First-principles data

According to LAK on r²SCAN geometries, an In atom (bonded to 4 O and 1 H; to 5 O without the defect; 2.04 Å from the defect) at an O vacancy holding two H (charge 0; as two H on metals; the missing O was bonded to 4 In; nearest metals In at 2.1 Å, In at 2.2 Å, In at 2.3 Å, In at 2.4 Å and Ga at 3.2 Å) in non-crystalline In–Ga–Zn oxide with [In]:[Ga]:[Zn] = 4:1:1 (remark: such values missed their lab check, which had only other elements; a learned potential made the glass; the sign means little, as η is near 1) has a ¹¹⁵In C_Q of 133 MHz.

According to r2SCAN, an In atom (bonded to 6 O at 2.14 to 2.23 Å) in amorphous In-Ga mixed oxide with a molar In-to-Ga ratio of 3:1 (defect-free quenched configuration #5) (remark: such values missed their lab check, which had only other elements; a learned potential made the glass; the sign means little, as η is near 1) has a ¹¹⁵In C_Q of -46 MHz and an electric field gradient asymmetry parameter of 0.91.

According to r2SCAN, an In atom (bonded to 4 O; 3.67 Å from the defect) at an O vacancy with one H 2.5 Å away (charge -1; as H on metal; the missing O was bonded to 4 In; the metals nearest to the vacant site are In at 1.6 Å, In at 1.9 Å, In at 2.4 Å, In at 2.6 Å and Zn at 3.6 Å) in amorphous In-Zn mixed oxide with a molar In-to-Zn ratio of 2:1 (remark: such values missed their lab check, which had only other elements; a learned potential made the glass; it may ionize in a larger cell; metals trap two of the electrons, and in HSE06 such forms are almost never as stable as charge +1) has a ¹¹⁵In C_Q of 353 MHz and an electric field gradient asymmetry parameter of 0.21.

At the HSE06 on r²SCAN geometries level, an In atom (bonded to 5 O; 3.98 Å from the defect) at interstitial H (charge -1; as H on metal; nearest metals In at 1.8 Å, In at 2.2 Å, Ga at 3.0 Å, Zn at 3.6 Å and In at 3.7 Å) in non-crystalline In–Ga–Zn oxide with [In]:[Ga]:[Zn] = 3:2:1 (remark: such values missed their lab check, which had only other elements; a learned potential made the glass; usually not the lowest form at this charge; includes a lasting rearrangement of the glass) shows a ¹¹⁵In C_Q of 174 MHz.

At the r2SCAN level, an In atom (bonded to 5 O; to 6 O without the defect; 2.40 Å from the defect) at an O vacancy (charge 0; the missing O was bonded to 2 In and 1 Ga; nearest metals Ga at 1.7 Å, In at 1.9 Å, In at 2.4 Å, In at 3.0 Å and Ga at 3.1 Å) in amorphous In-Ga mixed oxide with a molar In-to-Ga ratio of 2:1 (remark: such values missed their lab check, which had only other elements; a learned potential made the glass) shows a ¹¹⁵In C_Q of -184 MHz and an electric field gradient asymmetry parameter of 0.77.

According to LAK on r²SCAN geometries, an In atom (bonded to 4 O; to 5 O without the defect; 2.34 Å from the defect) at an O vacancy (charge +2; the missing O was bonded to 4 In; nearest metals In at 2.0 Å, In at 2.2 Å, In at 2.3 Å, In at 2.3 Å and Ga at 3.4 Å) in non-crystalline In–Ga–Zn oxide with [In]:[Ga]:[Zn] = 10:1:1 (remark: such values missed their lab check, which had only other elements; a learned potential made the glass) has a ¹¹⁵In C_Q of -344 MHz.

According to r2SCAN, an In atom (bonded to 5 O at 2.06 to 2.24 Å) in amorphous In-Zn mixed oxide with a molar In-to-Zn ratio of 1:1 (defect-free quenched configuration #5) (remark: such values missed their lab check, which had only other elements; a learned potential made the glass) has a ¹¹⁵In C_Q of -139 MHz and an electric field gradient asymmetry parameter of 0.77.

According to r2SCAN, an In atom (bonded to 6 O at 2.03 to 2.33 Å) in amorphous In-Zn mixed oxide with a molar In-to-Zn ratio of 5:1 (defect-free quenched configuration #7) (remark: such values missed their lab check, which had only other elements; a learned potential made the glass; the sign means little, as η is near 1) has a ¹¹⁵In C_Q of 222 MHz and an electric field gradient asymmetry parameter of 0.97.